We ran r²SCAN on HSE06 geometries on an interstitial nitrogen atom in 4H-SiC (P63mc, #186) (4H polytype, charge +2, spin 1/2, about Cs symmetry, nucleus: C with 4 Si at 1.84 to 1.90 Å, 2.73 Å from the atom with the most spin, mean of 2 alike) (remark: in a test radical the isotropic part was over 25% off the all-electron value) and found that its carbon-13 contact hyperfine coupling is 9.40 MHz and its dipolar ¹³C hyperfine coupling constant T (A∥ = a_iso + 2T) is 3.10 MHz.
When a complex of a native carbon interstitial and a native carbon interstitial in cubic diamond (C) (charge -1, spin 1/2, about C1 symmetry, nucleus: C with 4 C at 1.53 to 1.55 Å, 2.4 Å from the atom with the most spin) is calculated with PBEsol on HSE06 geometries, the carbon-13 contact hyperfine coupling is 31.2 MHz, the dipolar ¹³C hyperfine coupling constant T (A∥ = a_iso + 2T) is 1.48 MHz and the net unpaired spin inside the atomic Voronoi polyhedron is 0.020 electrons.
We ran DD-PBE0 on HSE06 geometries on a complex of carbon incorporated on the nitrogen sublattice and carbon incorporated on the nitrogen sublattice in β-Si3N4 (charge -1, spin 1/2, on the N site with 3 Si at a mean 1.73 Å and the N site with 3 Si at a mean 1.73 Å, about C3h symmetry, nucleus: C with 3 Si at 1.78 Å, part of the defect and with the most spin, mean of 2 alike) (remark: this charge is never the stable one) and found that its carbon-13 contact hyperfine coupling is 71.4 MHz, its dipolar ¹³C hyperfine coupling constant T (A∥ = a_iso + 2T) is 39.0 MHz and its net unpaired spin inside the atomic Voronoi polyhedron is 0.408 electrons.
When interstitial C next to interstitial C in diamond cubic Si (Fd-3m) (charge -1, spin 1/2, about Cs symmetry, nucleus: C with 3 Si at 1.79 to 1.86 Å, part of the defect and with the most spin) is calculated with DD-PBE0 on HSE06 geometries, the carbon-13 contact hyperfine coupling is 39.7 MHz, the dipolar ¹³C hyperfine coupling constant T (A∥ = a_iso + 2T) is 44.1 MHz and the net unpaired spin inside the atomic Voronoi polyhedron is 0.506 electrons.